DFT results

- fluorinated bixbyite Y2O3(111), with 3.1 bridging F per nm², surface Y atom (bonded to 5 O and F, and to Cl of the adsorbate; 1.4 Å below the adsorbate-free surface's top heavy atom; one of 2 alike) beside reacted MoO2Cl2 (split into ClMoO2 (on O and Y) and Cl (on Y)), coverage 0.52 per nm²: PBEsol ΔSCF on r²SCAN+rVV10 geometries (remark: its lab check passed, but had no case like this; other products may be lower; less sure for a transition metal in a compound) ΔEB(Y 3d5/2) relative to the substrate line 0.61 eV